We ran rev-vdW-DF2 on MoCl adsorbed on Cl-precovered Mo(110) with 7.1 Cl atoms per nm² (1.12 nm² cell) (remark: this method missed its lab check on clean surfaces) and found that its ΔE_f (vs. Mo(s), HCl(g), H2(g)) is 0.23 eV and its adsorption energy penalty vs. the clean surface (positive = weaker binding) is 0.96 eV.
When a single Ir adatom at a close-packed step of Cu(100) is calculated with transition-state theory on r2SCAN+rVV10 (remark: this method missed its lab check on barriers; the adatom is metastable, as it's lower once it enters or rearranges the surface; the prefactor is assumed, and may be tenfold off), the k_ex,down per path (T = 25 °C) is 43000 s⁻¹, the k_ex,down per path (T = 100 °C) is 1.6e+06 s⁻¹, the k_ex,down per path (T = 250 °C) is 1e+08 s⁻¹ and the k_ex,down per path (T = 400 °C) is 1e+09 s⁻¹.
When an O atom (bonded to O, and to Ru of the surface) of intact adsorbed O3 on O-precovered Ru(0001) (0.25 ML, hcp sites, 2×2) (coverage 0.99 per nm²) is calculated with PBEsol ΔSCF on r2SCAN+rVV10 geometries (remark: at best metastable, as a reacted form is lower), the O 1s BE (vs. E_F, one-point calibration to experiment) is 531.12 eV.
When near-interface Si dangling bond (back bonds: 2 Si, 1 O) in SiO2 on Si(001) (1.2 Å into the Si from interface 1, total charge +1, reaction: Si-H → H in one of that atom's back bonds) is calculated with HSE06 (remark: one path at one site in one model; this method missed its lab check), the energy of the transition state relative to the neutral passivated site alone and a hole at the valence edge of Si is 1.99 eV and the energy of the final state relative to the neutral passivated site alone and a hole at the valence edge of Si is 1.93 eV.
We ran r2SCAN on an unsupported nanowire of diameter 0.66 nm with its axis along [110], made of Al (space group Fm-3m, cubic) (6 atoms per repeat) (remark: this method missed its lab check on elements' work functions) and found that its work function is 4.43 eV.
When the K + Pt system (two neutral atoms in free space) (lowest electronic state found) is calculated with scalar-relativistic r2SCAN, the HOMO eigenvalue at an interatomic distance of 1.3 Å is -3.45 eV, the HOMO eigenvalue at an interatomic distance of 1.4 Å is -3.47 eV, the HOMO eigenvalue at an interatomic distance of 1.5 Å is -3.54 eV, the HOMO eigenvalue at an interatomic distance of 1.6 Å is -3.66 eV, the HOMO eigenvalue at an interatomic distance of 1.8 Å is -3.98 eV and the HOMO eigenvalue at an interatomic distance of 2 Å is -4.28 eV.
We ran r2SCAN+rVV10 on GeH4 on mono-Cl-terminated Ge(100)-(2×1), both dimer atoms carrying one Cl each (coverage 0.78 per nm², intact) and found that its Q_Bader(adsorbate), net is 0.01 e and its adsorbate-induced shift of the vacuum level is 0.00 eV.
We ran r2SCAN+rVV10//rev-vdW-DF2 on SiH2Cl2 adsorbed on the Si-terminated (111) face of CoSi2 after preadsorption of 5.4 SiCl species per nm² (1.12 nm² cell) (remark: the same calculation in rev-vdW-DF2 missed its lab check on clean surfaces) and found that its surface binding energy of the adsorbate, E_b (negative if bound) is -0.51 eV and its adsorption energy penalty vs. the clean surface (positive = weaker binding) is -0.14 eV.
We ran B2GP-PLYP-D3(BJ)//ωB97X-D3(BJ) on the gas-phase ion-pair formation e⁻ + CFBr3 → CBr3⁺ + F⁻ + e⁻ (remark: not checked against measurements) and found that its thermodynamic threshold (T = 0 K) is 8.71 eV.
When a free-standing (001) film of 6 cation layers cut from polar orthorhombic (Pca21) Hf0.5Zr0.5O2 (polar axis c, Hf and Zr in alternate planes, 1×2 cell, with 3 × (OH⁻ added on the positive face and H⁺ added on the negative face) per 53 Å² cell) is calculated with r2SCAN+rVV10 (remark: not checked against measurements; includes the effect of the field from its faces' net charge; rough, as the bare film leaves this phase), the energy of reaction of the pristine film with H2O, per charge pair formed on its faces (negative if exothermic) is -2.026 eV.
When interfacial Co at coincident Cu(111)/3C-SiC(-1-1-1) (C-terminated) (one solute atom per 0.72 nm², matched at 13:9 surface cells, rotated by 13.9°, SiC strained by -1.4% and -1.4%) is calculated with PBEsol (remark: not checked against measurements; an idealized interface, with no sites tried inside the SiC), the energy change on moving the solute from a substitutional site in bulk Cu to the most stable segregation site is -0.14 eV.
We ran r2SCAN on the point defect C_i in monoclinic HfO2 (space group P2_1/c, monoclinic) (charge +4) (remark: such values missed their lab check) and found that its O 1s binding energy shift relative to defect-free bulk in the initial-state approximation (single atom 4.2 Å from the defect centre) is 1.08 eV.
When the reaction Al* + 3 F* + 3 SiCl4(g) → Al vacancy + AlCl3(g) + 3 SiFCl3(g) at a top Al atom (originally bonded to 3 O and 3 F) on fluorinated α-Al2O3(0001), with 15.3 F per nm² (1.37 nm² cell) is calculated with RPBE//r2SCAN+rVV10 (remark: r2SCAN+rVV10 missed its lab check on which materials etch), the energy of the overall reaction per atom removed is 1.68 eV.
When interstitial H in non-crystalline Ga-Zn oxide of metal ratio Ga:Zn = 1:2 (156-atom sample no. 4) is calculated with DD-PBE0 + transition-state theory with r2SCAN prefactors (remark: a learned potential made the glass; the activation energy is too high, to judge by measurements), the log10 diffusion coefficient (cm²/s) of the defect with charge +1 at T = 100 °C is -19.3, the log10 diffusion coefficient (cm²/s) of the defect with charge +1 at T = 200 °C is -15.6, the log10 diffusion coefficient (cm²/s) of the defect with charge +1 at T = 300 °C is -13.1 and the log10 diffusion coefficient (cm²/s) of the defect with charge +1 at T = 400 °C is -11.4.
We ran r2SCAN on wurtzite ZnO doped with 41.7% Mg on the cation sites (stress-free, one quasi-random Zn28Mg20O48 cell) (remark: not checked against measurements) and found that its longitudinal wave velocity along the c axis at constant electric displacement is 6.96 km/s.
When the Al + S system (two neutral atoms in free space) (lowest electronic state found, spin-unrestricted) is calculated with scalar-relativistic Hartree-Fock (remark: unlike r2SCAN's), the excess of α over β electrons at an interatomic distance of 0.3 Å is 3.
When the gas-phase reaction Ca(acnac)2 → Ca(acnac) + acnac (acnac: 4-methylamino-3-penten-2-onato) is calculated with a collision-limit estimate on ωB97M-V//PBE0-D3(BJ) (remark: not checked against measurements), the common logarithm of an upper bound on the high-pressure-limit rate constant in s⁻¹ at 200 °C is -32.0, the common logarithm of an upper bound on the high-pressure-limit rate constant in s⁻¹ at 300 °C is -22.9 and the common logarithm of an upper bound on the high-pressure-limit rate constant in s⁻¹ at 400 °C is -16.5.
When the reactant complex of the gas-phase reaction CH3C(O)OH + SiCl(OSiH3)3 → HCl + Si(OSiH3)3(OC(O)(CH3)) (singlet; second reactant: a molecular model of a chloride; surface modeled: silica) is calculated with ωB97X-D3(BJ), the S − ΣS(free reactants) at 298 K, 1 bar is -198.0 J/(mol K) and the total Hirshfeld charge of the reactant 1 fragment is 0.06 e.
We ran r2SCAN on a Zn atom (bonded to 3 O; to 4 O without the defect; 3.02 Å from the defect) at an O vacancy (charge +2; the missing O was bonded to 1 In, 1 Ga and 2 Zn; nearest metals In at 2.4 Å, Zn at 2.4 Å, Ga at 2.6 Å, Zn at 3.0 Å and Zn at 3.2 Å) in InGaZnO4 (amorphous, quench rate = 270 K/ps) (remark: not checked against measurements; a learned potential made the glass; without the cell's charged background, about 0.2 eV higher per unit of positive charge; with the core hole its sign may differ) and found that its Zn 1s binding energy shift in the initial-state approximation, relative to the Zn mean in the pristine film is 0.83 eV and its change in the atom's initial-state Zn 1s binding energy on introducing the defect is 0.01 eV.
When an isolated pair of neutral K and Ni atoms (lowest electronic state found, relative to the separate atoms) is calculated with scalar-relativistic CCSD(T) (remark: not checked against measurements), the pair potential V(r) at r = 2.2 Å is -0.591 eV.
We ran r2SCAN-D4//ωB97X-D3(BJ) on the gas-phase dissociative ionization e⁻ + Mo(NtBu)2(NMe2)2 → Mo(NtBu)(NMe2)2⁺ + NtBu + 2 e⁻ (remark: not checked against measurements) and found that its thermodynamic threshold (T = 0 K) is 10.25 eV.
When heavily doped Ge (Fd-3m) with As substituting for 1.56% of the host atoms (6.8×10²⁰ cm⁻³) (periodic array of neutral dopants, at the undoped r2SCAN lattice, no spin-orbit coupling, conduction band edge taken at L) is calculated with HSE06 on r2SCAN geometries (remark: not checked against measurements; the band edge that is followed isn't the host's outermost in this method), the calculated host E_g without dopants is 0.734 eV.
When the point defect P_In in wurtzite InN (charge +2, no free-carrier scattering, 1e20 defects/cm³, averaged over directions) is calculated with r2SCAN + T-matrix and Boltzmann transport (remark: this method missed its lab check on dopants that give free carriers), the lattice thermal conductivity at 300 K with defect scattering from the mass difference only is 72.3 W/m-K.
We ran r2SCAN-D4//ωB97X-D3(BJ) on the gas-phase dissociative electron attachment e⁻ + Ta(O)Me3 → Ta(O)Me2⁻ + CH3 (remark: not checked against measurements) and found that its thermodynamic threshold (T = 0 K) is 2.45 eV.